Simulation summary

According to PBEsol at r²SCAN's lattice, the Vac_Ga-Al_Ga complex in α-GaN (charge -3, C1 symmetry, local vibrational mode: the highest of 5 found about its light atoms, mainly a stretch of N-Al) has a harmonic wavenumber of 836 cm-1.

According to r²SCAN on HSE06 geometries, the W_Hf-Si_Hf complex in monoclinic HfO2 (charge -1, spin 1/2, about C1 symmetry, nucleus: O with 2 Hf at 2.03 to 2.09 Å and 1 W at 2.09 Å, 2.09 Å from the atom with the most spin) (remark: may be spin-contaminated) has a quadrupole coupling eQVzz/h of ¹⁷O of -2.22 MHz and a net spin on the atom (in its Voronoi cell) of 0.080 electrons.

At the r²SCAN+rVV10 on rescaled rev-vdW-DF2 geometries level, I substituted for one Ta atom 3.3 Å beneath the N-terminated (10-11) surface of ε-TaN (remark: the same calculation in rev-vdW-DF2 missed its lab check on pure metals) shows a substitution energy (I taken from gaseous HI minus ½ H2, Ta returned to solid Ta) of 8.04 eV.

At the DFT-HSE06 level, the point defect W_Al in ordered In0.25Al0.75As (P-43m) (an ordered alloy) shows a distance from the W atom to its nearest neighbour, As (charge +2) of 2.43 Å, a displacement of the W atom from the lattice site (charge +2) of 0.02 Å, a distance from the W atom to its nearest neighbour, As (charge +1) of 2.47 Å, a displacement of the W atom from the lattice site (charge +1) of 0.01 Å, a distance from the W atom to its nearest neighbour, As (charge 0) of 2.51 Å and a displacement of the W atom from the lattice site (charge 0) of 0.02 Å.

At the r²SCAN with HSE06 band edges level, the point defect Al_C in Si2CN4 (Aea2) (remark: the carriers may be the host's own; an unsure finite-size correction; a charge may not be stable; the host's gap may be too narrow; this method missed its lab check) shows a transition level above valence band (-1/-3) of 4.53 eV and a transition level below conduction band (-1/-3) of 1.24 eV.

According to DFT-r2SCAN, an O atom (bonded to 3 In and 1 Ga; 3.20 Å from the defect) at an O vacancy (charge 0; the missing O was bonded to 2 In and 1 Ga; nearest metals Ga at 1.6 Å, In at 1.9 Å, In at 2.6 Å, Ga at 3.1 Å and In at 3.6 Å) in In-Ga-O in the amorphous phase (In:Ga at. ratio 2:1) (remark: such values missed their lab check; a learned potential made the glass) has a quadrupole coupling C_Q of ¹⁷O of 2.71 MHz and a field-gradient asymmetry η of 0.72.

According to r²SCAN ΔSCF on r²SCAN+rVV10 geometries, an N atom (bonded to 2 C and Sn; one of 3 alike) of intact adsorbed Sn(NMe2)4 on SiO2(101) (α-cristobalite, 4.9 F nm⁻²) (coverage 0.61 per nm²) (remark: not checked against measurements) has a core-level N 1s binding-energy shift (relative to N bonded to 2 C and Sn in gaseous Sn(NMe2)4) of 0.81 eV, an initial-state part of the N 1s shift (relative to N bonded to 2 C and Sn in gaseous Sn(NMe2)4) of 1.49 eV and a final-state (screening) part of the N 1s shift (relative to N bonded to 2 C and Sn in gaseous Sn(NMe2)4) of -0.68 eV.

According to HSE06 on r²SCAN geometries, 4H-SiC:Mn (P63mc, [Mn] = 1.3×10²¹ cm⁻³, 2.78% of Si sites) (periodic array of neutral dopants, site beside 4 C (quasi-cubic), at the undoped r2SCAN lattice, site symmetry 3m, no spin-orbit coupling) (remark: not checked against measurements; another form is close in energy, and other methods may prefer it) has a share of the conduction band edge on Mn of 14 % and a spin splitting of the conduction band edge (minority minus majority) of -0.168 eV.

According to DFT-HSE06, the point defect Re_Ga in β-Ga2O3 (C2/m) (charge +3, spin 1/2, on the Ga site with 6 O at a mean 2.00 Å, about Cs symmetry, nucleus: Ga with 4 O at 1.80 to 1.99 Å, 3.44 Å from the atom with the most spin) has a quadrupole coupling eQVzz/h of ⁶⁹Ga of 51.7 MHz, a field-gradient asymmetry η of 0.05 and a net spin on the atom (in its Voronoi cell) of 0.000 electrons.

According to r²SCAN+rVV10 on rev-vdW-DF2 geometries, an ordered monolayer of the phosphonic acid C6H7O3P (R-PO(OH)2 → RPO3* + H2, R = phenyl) on adsorbate-free Ni(111) surface (3.21 molecules per nm², 1 per cell) (remark: not checked against measurements) has a reaction energy per molecule (from the uncoated surface and the gas, negative if favourable) of -1.65 eV and a work function of the uncoated surface of 5.01 eV.

According to LC-ωPBE-D3(BJ)/SMD//B3LYP-D4, the attack of aqueous F⁻ that breaks the Si–Si bond of the SiGe cluster model Si(OH)3-Si(SiH3)2GeH3 (3 further explicit waters, etchant at 1 mol/L, associative path) (remark: this method missed its lab check) has a Gibbs energy of the reactant complex relative to the separated reactants (25 °C) of 17.1 kJ/mol, a Gibbs energy of the first transition state relative to the separated reactants (Si-F forms, 25 °C) of 46.0 kJ/mol, a Gibbs energy of the first intermediate relative to the separated reactants (adduct, 25 °C) of 30.8 kJ/mol, a Gibbs energy of the second transition state relative to the separated reactants (Si-Si breaks, 25 °C) of 52.2 kJ/mol, a Gibbs energy of the second intermediate relative to the separated reactants (with the bond broken and a new group on the center, 25 °C) of 19.2 kJ/mol and a Gibbs energy of the third transition state relative to the separated reactants (H transfer, 25 °C) of 29.8 kJ/mol.

According to r²SCAN ΔSCF, a hydroxyl's O at interstitial H (charge +1) in amorphous InGaZnO4 of low density (5.24 g/cm³) (remark: a learned potential made the glass; without the cell's charged background, about 0.2 eV higher per unit of positive charge; some sites aren't minima in HSE06; some sites include a lasting rearrangement of the glass) has a core-level O 1s binding-energy shift (relative to its element's mean in the defect-free film, mean over 36 sites) of 1.55 eV, a core-level O 1s binding-energy shift (relative to its element's mean in the defect-free film, lowest of 36 sites) of 0.50 eV and a core-level O 1s binding-energy shift (relative to its element's mean in the defect-free film, highest of 36 sites) of 2.22 eV.

According to DFT-PBEsol, the band of the Mo-O stretch of O bonded to C and three Mo (mixed with the skeletal bend at Mo bonded to 10 Mo and O; the lower in wavenumber of 2 such; one mode per cell) at the reacting site before the step OMe* → H2C=O* + H* (earlier: OMe is adsorbed alone) on bare molybdenum (110) substrate (1.1 nm² cell) has a mean length of the stretching bonds of 2.202 Å.

According to DFT-HSE06, F on O's site next to F on O's site in wurtzite BeO (P63mc) (in its lowest form at each charge) (remark: the pair may not be bound; not checked against measurements) has a change in formation energy at a hydrostatic volume change of -1.5% (charge +2, Fermi level at the valence band top) of 114 meV, a change in formation energy at a hydrostatic volume change of +1.5% (charge +2, Fermi level at the valence band top) of -120 meV, a change in formation energy at -2% biaxial strain in the (001) plane (charge +2, Fermi level at the valence band top) of 256 meV, a change in formation energy at +2% biaxial strain in the (001) plane (charge +2, Fermi level at the valence band top) of -84 meV, a change in formation energy at -1% strain under uniaxial stress along [100] in the most favourable orientation (charge +2, Fermi level at the valence band top) of 36 meV and a change in formation energy at +1% strain under uniaxial stress along [100] in the most favourable orientation (charge +2, Fermi level at the valence band top) of -12 meV.

According to DFT-r2SCAN, an O atom (bonded to 2 In, 1 Ga and 1 Zn; 2.69 Å from the defect) at an O vacancy holding one H (charge -1; as H on metal; the missing O was bonded to 1 In, 1 Ga and 1 Zn; nearest metals In at 1.6 Å, Zn at 1.9 Å, Ga at 2.1 Å, Ga at 3.1 Å and Ga at 3.3 Å) in amorphous oxide with a metal composition of In:Ga:Zn = 1:2:1 (remark: such values missed their lab check; a learned potential made the glass; it may ionize in a larger cell; metals trap two of the electrons, and in HSE06 such forms are almost never as stable as charge +1; includes a lasting rearrangement of the glass) has a quadrupole coupling C_Q of ¹⁷O of 5.05 MHz and a field-gradient asymmetry η of 0.15.

According to LAK ΔSCF on r²SCAN geometries, the O atom (of those within 4 Å) whose 1s level changes most at an O vacancy (charge +2) in amorphous oxide with a metal composition of In:Ga:Zn = 1:1:2 (remark: not checked against measurements; a learned potential made the glass; without the cell's charged background, about 0.2 eV higher per unit of positive charge; some sites aren't minima in HSE06; most sites include a lasting rearrangement of the glass) has a core-level O 1s binding-energy shift (relative to its element's mean in the defect-free film, mean over 35 sites) of 0.34 eV, a core-level O 1s binding-energy shift (relative to its element's mean in the defect-free film, lowest of 35 sites) of -0.95 eV, a core-level O 1s binding-energy shift (relative to its element's mean in the defect-free film, highest of 35 sites) of 1.11 eV, a core-level O 1s binding-energy shift (relative to its element's mean in the defect-free film, mean over the 3 sites where it's bonded to 1 Ga and 2 Zn) of 0.18 eV, a core-level O 1s binding-energy shift (relative to its element's mean in the defect-free film, mean over the 5 sites where it's bonded to 1 Ga and 3 Zn) of 0.74 eV and a core-level O 1s binding-energy shift (relative to its element's mean in the defect-free film, mean over the 3 sites where it's bonded to 2 In and 2 Zn) of 0.35 eV.

According to r²SCAN on HSE06 geometries, the Vac_N-Zr_Al complex in wurtzite AlN (P6_3mc) (charge -1, spin 1/2, about Cs symmetry, nucleus: N with 4 Al at 1.88 to 1.92 Å, 4.12 Å from the atom with the most spin, mean of 2 alike) has a quadrupole coupling eQVzz/h of ¹⁴N of -0.12 MHz and a net spin on the atom (in its Voronoi cell) of 0.011 electrons.

At the DFT-r2SCAN level, Cu3Sn (Pmmn) (D0a structure, axes b < c < a, in tension along [001], other stresses relaxed) shows a transverse strain (perpendicular to the load and to [100], at 1% tensile strain) of -0.4 %, a transverse strain (perpendicular to the load and to [100], at 2.5% tensile strain) of -1.0 %, a transverse strain (perpendicular to the load and to [100], at 5% tensile strain) of -1.9 %, a transverse strain (perpendicular to the load and to [100], at 7.5% tensile strain) of -2.7 %, a transverse strain (perpendicular to the load and to [100], at 10% tensile strain) of -3.4 % and a transverse strain (perpendicular to the load and to [100], at 12.5% tensile strain) of -4.2 %.

At the DFT-HSE06 level, the point defect Ir_Zn in wurtzite ZnO (P6_3mc) (in its lowest form at each charge) (remark: not checked against measurements) shows a transition level above the valence band top at a hydrostatic volume change of -1.5% (+3/+2) of 0.616 eV, a transition level above the valence band top at a hydrostatic volume change of +1.5% (+3/+2) of 0.785 eV, a transition level above the valence band top at -2% biaxial strain in the (001) plane (+3/+2) of 0.576 eV, a transition level above the valence band top at +2% biaxial strain in the (001) plane (+3/+2) of 0.871 eV, a transition level above the valence band top at -1% strain under uniaxial stress along [100] in the most favourable orientation (+3/+2) of 0.623 eV and a transition level above the valence band top at +1% strain under uniaxial stress along [100] in the most favourable orientation (+3/+2) of 0.680 eV.

According to LAK ΔSCF on r²SCAN geometries, an O atom (neighbours Zn at 1.94 Å (which has 4 O), Ga at 1.96 Å (5 O), Zn at 2.03 Å (4 O), Zn at 2.06 Å (5 O); 3.04 Å from the defect) at an O vacancy holding one H (charge +1; as H on metal; the missing O was bonded to 1 In and 2 Zn; nearest metals Zn at 1.8 Å, In at 2.0 Å, Zn at 2.6 Å, Zn at 3.4 Å and Zn at 3.4 Å) in amorphous In-Ga-Zn oxide (In:Ga:Zn = 2:1:3) (remark: not checked against measurements; a learned potential made the glass; without the cell's charged background, about 0.2 eV higher per unit of positive charge) has a core-level O 1s binding-energy shift (relative to its element's mean in the defect-free film) of 0.67 eV.

At the HISS level, O-vacancy defect near the interface of an amorphous ZrO2 film on amorphous SiO2 (1.3 Å into the amorphous ZrO2 from interface 2, at a site bonded to 3 Zr) (remark: one site in one model; a metastable level in HSE06; the same calculation in HSE06 missed its lab check) shows a transition level above valence band of amorphous ZrO2 (+1/0) of 4.45 eV.

According to DFT-HSE06, a silicon monovacancy near the interface of Si2N2O with the (001) face of silicon (2.3 Å into the Si from interface 1, at a site bonded to 4 Si) (remark: one site in one model; one charge is only metastable; a nearby site is lower; a lower state of another sort isn't counted; includes a wider rearrangement of the stack; this method missed its lab check) has a transition level above valence band of Si (0/-1) of 1.63 eV, a transition level below conduction band of Si (0/-1) of -0.51 eV, a transition level above valence band of amorphous Si2N2O (0/-1) of 3.13 eV and a transition level below conduction band of amorphous Si2N2O (0/-1) of 1.88 eV.

At the DFT-r2SCAN level, migration of the Ta_Ti–Vac_Ti pair in Ti2CN (I4_1/amd) (an ordered alloy) (remark: this method missed its lab check; diffusion in real samples may be far faster) shows an activation energy of diffusion with equilibrium vacancies (against bulk Ti) of 10.32 eV.

At the RPBE//r²SCAN+rVV10 level, the reaction GaCl3(g) → GaCl2* + Cl* (dissociative adsorption; GaCl2 goes to the As atom and Cl to the Ga atom) at two bonded surface atoms (bare Ga and bare As) on clean GaAs(110) surface (1.35 nm² cell) (remark: not checked against measurements) shows an adsorption energy before reaction (negative if bound) of -0.97 eV and a reaction energy (from the separated reactants to the product) of -0.40 eV.